Calculated properties

Formula, Symmetry, System, Theory, Remark, Result
wurtzite-derived Mg2SbN3, -, vanadium-for-Mg substitution, r2SCAN with HSE06 band edges, further charges may be stable, unpaired-spin count for q = +3 0.00; unpaired-spin count for q = +2 1; unpaired-spin count for q = +1 2
Ag2GaAlTe4, "I-4, #82", Al vacancy, r2SCAN+rVV10 with HSE06 band edges, further charges may be stable, unpaired-spin count for q = 0 1; unpaired-spin count for q = -1 2; unpaired-spin count for q = -2 1; unpaired-spin count for q = -3 0.00
Cu2HgSiTe2Se2, "C2, #5", Hg vacancy, r2SCAN+rVV10 with HSE06 band edges, further charges may be stable, unpaired-spin count for q = -1 1; unpaired-spin count for q = -2 0.00
BiAl2Se4, P4/nnc, S on Se's site, r2SCAN+rVV10 with HSE06 band edges, -, unpaired-spin count for q = +1 1; unpaired-spin count for q = 0 0.00
Ba8Al10O5(BO3)12, P-1, "Mg on Al's site, site 2i at 0.4 0.37 0.19", r2SCAN with HSE06 band edges, further charges may be stable, unpaired-spin count for q = 0 1; unpaired-spin count for q = -1 0.00
CaCu2S2, P-3m1, S vacancy, r2SCAN with HSE06 band edges, -, unpaired-spin count for q = +2 0.00; unpaired-spin count for q = 0 0.00; unpaired-spin count for q = -1 1; unpaired-spin count for q = -2 0.00
trigonal Se, P3121, N on Se's site, r2SCAN+rVV10 with HSE06 band edges, -, unpaired-spin count for q = +1 0.00; unpaired-spin count for q = 0 1; unpaired-spin count for q = -1 0.00
Cd3ZnTe4, P-43m, Te on Cd's site, r2SCAN+rVV10 with HSE06 band edges, further charges may be stable, unpaired-spin count for q = +2 0.00; unpaired-spin count for q = +1 1; unpaired-spin count for q = 0 0.00; unpaired-spin count for q = -2 0.00
C8H8O2, "P2_1/c, #14", "Cl-for-O substitution, 4e Wyckoff site, (x, y, z) = (0.11, 0.05, 0.87)", r2SCAN+rVV10 with HSE06 band edges, -, unpaired-spin count for q = +1 0.00; unpaired-spin count for q = 0 1
MgCd3S4, "P-43m, #215", Li-for-Mg substitution, r2SCAN+rVV10 with HSE06 band edges, -, unpaired-spin count for q = +1 0.00; unpaired-spin count for q = 0 1; unpaired-spin count for q = -1 0.00
CaZr2TeO8, "Cmmm, #65", Sb-for-Te substitution, r2SCAN with HSE06 band edges, further charges may be stable, unpaired-spin count for q = 0 1; unpaired-spin count for q = -1 0.00
Sm2Ti2O5S2, "I4/mmm, #139", Ti vacancy, r2SCAN with HSE06 band edges, -, unpaired-spin count for q = -3 1; unpaired-spin count for q = -4 0.00
orpiment (As2S3), "P2_1/c, #14", "F-for-S substitution, 4e Wyckoff site, (x, y, z) = (0.06, 0.71, 0.12)", r2SCAN+rVV10 with HSE06 band edges, -, unpaired-spin count for q = +1 0.00; unpaired-spin count for q = 0 1; unpaired-spin count for q = -1 0.00
kyawthuite (BiSbO4), C2/c, Sb vacancy, r2SCAN with HSE06 band edges, -, unpaired-spin count for q = -5 0.00
Sc2CF2, "P-3m1, #164", Sc vacancy, r2SCAN+rVV10 with HSE06 band edges, -, unpaired-spin count for q = -2 1; unpaired-spin count for q = -3 0.00
Mg3ZnSe4, "P-43m, #215", Li-for-Mg substitution, r2SCAN+rVV10 with HSE06 band edges, further charges may be stable, unpaired-spin count for q = 0 1; unpaired-spin count for q = -1 0.00
Mg2GeSiN4, "Pmn2_1, #31", "O-for-N substitution, position 2a, x/a = 0, y/b = 0.64, z/c = 0.65", r2SCAN with HSE06 band edges, -, unpaired-spin count for q = +1 0.00; unpaired-spin count for q = 0 1; unpaired-spin count for q = -1 0.00
Mg2TiO4, "P4_122, #91", native Mg interstitial, r2SCAN with HSE06 band edges, further charges may be stable, unpaired-spin count for q = +2 0.00; unpaired-spin count for q = +1 1
tetragonal Ba2YTaO6, -, "O vacancy, 4e Wyckoff site, (x, y, z) = (0, 0, 0.26)", r2SCAN with HSE06 band edges, further charges may be stable, unpaired-spin count for q = +2 0.00; unpaired-spin count for q = +1 1; unpaired-spin count for q = 0 0.00
NaW2O5(AsO4), "P2_12_12_1, #19", As vacancy, r2SCAN with HSE06 band edges, further charges may be stable, unpaired-spin count for q = +1 0.00; unpaired-spin count for q = 0 1; unpaired-spin count for q = -1 2; unpaired-spin count for q = -5 0.00
α-Mg2GeO4, -, "N-for-O substitution, Wyckoff 4c, x = 0.41, y = 0.25, z = 0.29", r2SCAN with HSE06 band edges, -, unpaired-spin count for q = +1 2; unpaired-spin count for q = 0 1; unpaired-spin count for q = -1 0.00
ZnAlPSe, R3m, Al vacancy, r2SCAN with HSE06 band edges, further charges may be stable, unpaired-spin count for q = +3 0.00; unpaired-spin count for q = +2 1; unpaired-spin count for q = -1 2; unpaired-spin count for q = -2 1; unpaired-spin count for q = -3 0.00
Be2Sn2As3P, "C2, #5", Sb-for-Sn substitution, r2SCAN with HSE06 band edges, -, unpaired-spin count for q = +1 0.00; unpaired-spin count for q = 0 1
CaLu2O4, "Pnma, #62", "Zr-for-Lu substitution, Wyckoff 4c, x = 0.08, y = 0.25, z = 0.89", r2SCAN with HSE06 band edges, further charges may be stable, unpaired-spin count for q = +1 0.00; unpaired-spin count for q = 0 1
HfSnO4, Cmmm, "O vacancy, site 4i at 0 0.31 0", r2SCAN with HSE06 band edges, -, unpaired-spin count for q = +2 0.00; unpaired-spin count for q = +1 1; unpaired-spin count for q = 0 0.00; unpaired-spin count for q = -1 1
β-HfMo2O8, "C2/c, #15", Hf vacancy, r2SCAN with HSE06 band edges, -, unpaired-spin count for q = +3 1; unpaired-spin count for q = +2 0.00; unpaired-spin count for q = +1 1; unpaired-spin count for q = 0 0.00; unpaired-spin count for q = -1 1; unpaired-spin count for q = -4 0.00
SiSe2, "I-42d, #122", Si-on-Se antisite defect, r2SCAN+rVV10 with HSE06 band edges, -, unpaired-spin count for q = +2 0.00; unpaired-spin count for q = +1 1; unpaired-spin count for q = 0 0.00; unpaired-spin count for q = -1 1; unpaired-spin count for q = -2 0.00
Ag2MgGeS4, "I-4, #82", N-for-S substitution, r2SCAN with HSE06 band edges, -, unpaired-spin count for q = 0 1; unpaired-spin count for q = -1 0.00
BaZn2Si2O7, "Cmcm, #63", Ni-for-Zn substitution, r2SCAN with HSE06 band edges, -, unpaired-spin count for q = +1 3; unpaired-spin count for q = 0 2; unpaired-spin count for q = -1 1
YSnF7, "P2_1/c, #14", "F vacancy, 4e Wyckoff site, (x, y, z) = (0.48, 0.23, 0.36)", r2SCAN with HSE06 band edges, -, unpaired-spin count for q = +1 0.00; unpaired-spin count for q = 0 1; unpaired-spin count for q = -1 0.00
wollastonite-2M (CaSiO3), -, "Li-for-Ca substitution, 4e Wyckoff site, (x, y, z) = (0.03, 0.12, 0.25)", r2SCAN with HSE06 band edges, further charges may be stable, unpaired-spin count for q = 0 1; unpaired-spin count for q = -1 0.00
AgZnAsO4, "I-4, #82", Mn-for-Zn substitution, r2SCAN with HSE06 band edges, -, unpaired-spin count for q = +1 4; unpaired-spin count for q = 0 5